Compound & Method & Interfacial work of separation [J m⁻²] & Minimum interfacial distance [angstrom] & Interface dipole Δ [eV] \\
\hline
cubic GaAs(110)/cubic CdS(110) & r2SCAN+rVV10 & 1.37 & 2.35 & -0.0504 \\